First-principles data

1. CrTa$_{8}$ (No. 139), neutral tantalum monovacancy (VTa) (8-fold site), 27-site supercell, μ_Ta at the Ta-rich limit: TM (remark: doubtful: it includes the strain energy of another functional's geometry) E$_{form}$ 3.24 eV
2. ordered GaTe$_{0.5}$Se$_{0.25}$S$_{0.25}$ (No. 6): HSE12 computed electronic band gap 1.46 eV
3. IrV$_{5}$ (100) (No. 65), film thickness 8.5 Å: r2SCAN+SOC WF 4.88 eV
4. ZnSn$_{3}$Cd$_{2}$O$_{6}$ (No. 8), neutral oxygen monovacancy (VO) (next to 1 Cd, 2 Sn and 1 Zn), 24-atom supercell, elemental reference states: HSE06+D3(BJ) (remark: doubtful: it includes the strain energy of another functional's geometry) E$_{form}$ 3.47 eV
5. Ga$_{3}$RuY$_{3}$Ge$_{2}$ (No. 157), neutral yttrium monovacancy (VY), cell size N$_{atoms}$ = 27: GGA-PBEsol density of states within about 0.4 eV of the Fermi energy 0.443 states/eV per atom
6. Pt$_{9}$Zr$_{2}$Y (No. 123), zirconium-site niobium (NbZr), site fraction 1/4: GGA-PBEsol density of states within about 0.4 eV of the Fermi energy 0.263 states/eV per atom
7. Sc6GeS5 (C2/m), (010) surface, 5.5 Å film: GGA-PBEsol E$_{surf}$ 1.18 J/m^2
8. ordered AlTa$_{0.5}$Nb$_{0.5}$O$_{4}$ (No. 8), oxygen-site phosphorus (PO) (site 6 of 8), 6.25% P-doped: r2SCAN meta-GGA length of lattice vector a 12.16 Å, b-axis length 3.759 Å, unit-cell parameter c 6.674 Å, ⟨d$_{NN}$⟩ (dopant site, 2-fold coordination) 2.331 Å, volume change per atom 3.354 %
9. lanthanum yttrium oxide (LaYO$_{3}$) (No. 191), (10$\bar{1}$1)-oriented surface, film thickness 8.1 Å: r2SCAN meta-GGA VBM depth below vacuum 4.13 eV
10. BiYMg$_{2}$O$_{6}$ (No. 146), neutral yttrium monovacancy (VY), 40-atom supercell, elemental reference states: HSE06 hybrid DFT (remark: doubtful: it includes the strain energy of another functional's geometry) E$_{form}$ 14.10 eV
11. Cu$_{4}$NiCo (No. 8): MACE-MPA-0 (machine-learned potential) mean atomic volume 11.6 Å^3/atom
12. monoclinic wolframite-type copper(II) tungstate (010) (No. 13), film thickness 16.6 Å: HSE06 hybrid DFT (remark: not the ground state; doubtful: two programs disagree under PBEsol) net magnetic moment μ 0.17 μB per atom
13. Nb$_{3}$TeCl$_{7}$, neutral chlorine monovacancy (VCl) (site 2 of 3) in a sheet, cell size N$_{atoms}$ = 33: HSE06 hybrid DFT (remark: doubtful: differences from other cells or methods may come from unequal k-meshes, smearings or other settings) computed max. energy gap near E$_{F}$ 0.582 eV, computed electronic gap between occupied and empty levels 0.252 eV, largest atomic spin magnetic moment 0.388 Bohr magnetons
14. ordered Mg$_{0.25}$Cd$_{0.25}$Zn$_{0.5}$Te (11$\bar{2}$0) (No. 156), film thickness 6.6 Å: PET-MAD-S 1.6 (machine-learned potential) E$_{surf}$ 0.31 J/m^2
15. SnNiNb (No. 194), tin-site antimony (SbSn), site fraction 1/12: r2SCAN meta-GGA density of states within about 0.4 eV of the Fermi energy 0.793 states/eV per atom
16. VNb$_{4}$N$_{5}$ (No. 187), neutral hydrogen interstitial (H$_{\mathrm{i}}$), cell size N$_{atoms}$ = 40: GGA-PBEsol density of states within about 0.4 eV of the Fermi energy 0.169 states/eV per atom
17. niobium disulphide (NbS$_{2}$), sulfur-site arsenic (AsS) in a sheet, site fraction 1/24: HSE06 hybrid DFT WF 5.61 eV
18. GaNaSi (No. 194): SevenNet-0 (machine-learned potential) (remark: without LO-TO splitting) highest optical phonon frequency at Γ 318 cm-1
19. Zn$_{3}$LaSi (No. 107), neutral lanthanum on the zinc site (LaZn) (4-fold site), cell size N$_{atoms}$ = 25: r2SCAN meta-GGA average outward displacement of the defect's nearest neighbors 0.239 Å, displacement d$_{max}$ of the most displaced host atom 0.501 Å
20. HgCd$_{5}$S$_{3}$Se$_{3}$ (No. 8), neutral selenium monovacancy (VSe) (site 3 of 3), 36-atom supercell, elemental reference states: r2SCAN meta-GGA E$_{form}$ 3.05 eV
21. TiLaGe (100) (No. 129), film thickness 8.2 Å: PBEsol+DMFT maximum dynamically screened moment of a d shell in the paramagnetic state 0.410 Bohr magnetons, maximum instantaneous local moment of a d shell 1.684 Bohr magnetons, mass enhancement factor 1.240
22. 2H-niobium diselenide (No. 194), niobium-site scandium (ScNb), 12.5% Sc-doped: GFN1-xTB (tight binding) (remark: doubtful: the cells may differ in a second way, such as a distortion that only some of them made, so their differences needn't come from the stated change) density of states within about 0.4 eV of the Fermi energy 1.054 states/eV per atom
23. NbRhNi2 (Pmmn), Ru substituting for Rh, 1 in 8: HSE06 hybrid DFT density of states within about 0.4 eV of the Fermi energy 0.338 states/eV per atom
24. AuKC$_{2}$ (110) (No. 123), film thickness 12.0 Å: r2SCAN meta-GGA VBM depth below vacuum 4.98 eV
25. ordered Ga$_{0.75}$Al$_{0.25}$As$_{0.125}$Sb$_{0.875}$ (No. 156), neutral gallium monovacancy (VGa) (site 2 of 6), cell size N$_{atoms}$ = 48: r2SCAN meta-GGA average outward displacement of the defect's nearest neighbors -0.294 Å, displacement d$_{max}$ of the most displaced host atom 0.321 Å
26. GaIn$_{5}$P$_{5}$As (No. 156): HSE06 hybrid DFT computed max. energy gap near E$_{F}$ 0.921 eV, computed electronic gap between occupied and empty levels 0.921 eV
27. Ta3WIr4 (Pmmm), Cu substituting for Ir (next to 4 Ir and 8 Ta), 1 in 16: MACE-MPA-0 (machine-learned potential) substitutional energy 1.44 eV
28. Y3Sc2AlN6 (C2/m), (010) surface, 9.8 Å film: HISS electron affinity χ 1.47 eV
29. PbBaCl$_{4}$ (No. 123), neutral barium on the lead site (BaPb), cell size N$_{atoms}$ = 24: r2SCAN meta-GGA average outward displacement of the defect's nearest neighbors 0.078 Å, displacement d$_{max}$ of the most displaced host atom 0.078 Å
30. Co2Te2ClBr (Pmm2): HSE06 hybrid DFT spin polarization around the Fermi energy -12.53 %, largest atomic spin magnetic moment 0.877 Bohr magnetons
31. CsGaBiH (P3m1), (11-20) surface, 11.3 Å film: HISS computed electronic band gap 1.81 eV
32. CdCu$_{2}$GeSSe$_{3}$ (010) (No. 8), film thickness 16.0 Å: PBEsol+D3(BJ) electron affinity χ 4.80 eV